DFT results

Q: What does TM give for Ga$_3$BN$_2$P$_2$ in P3m1 (on the lattice of Al3BN2P2)?
A: The electronic density of states near the Fermi level (within about 0.2 eV) is 0.054 states/eV per atom.

Task: estimate the rev-vdW-DF2 result for SrPdAuSi$_2$ in I$\bar{4}$m2 (-1.2% uniaxial strain along [110]).
Answer: electronic density of states near the Fermi level (within about 0.2 eV) 0.450 states/eV per atom, E$_{strain}$ 0.714 meV atom⁻¹ and σ$_{uniaxial}$ (tensile > 0) -0.984 GPa

Q: What does PBEsol give for BaAg2Ga2 in I4/mmm?
A: The electronic density of states near the Fermi level (within about 0.2 eV) is 0.590 states/eV per atom, the shear modulus (VRH average) is 20.52 GPa, the Young's modulus (Voigt–Reuss–Hill average) is 55.24 GPa, the single-crystal elastic constant C11 is 108.9 GPa, the single-crystal elastic constant C12 is 19.73 GPa and the single-crystal elastic constant C13 is 49.11 GPa.

Q: What does HISS give for MnGaGe in P4/nmm (-1.2% biaxial strain in the (100) plane)?
A: The electronic density of states near the Fermi level (within about 0.2 eV) is 0.247 states/eV per atom, the electron spin polarization in an energy window around E$_F$ is -5.98 % and the largest atomic spin magnetic moment is 4.239 μB.
Measurements on unstrained MnGaGe (Cu2Sb type, P4/nmm) find an ordered moment of 1.66 μB (for Mn, M(I) site).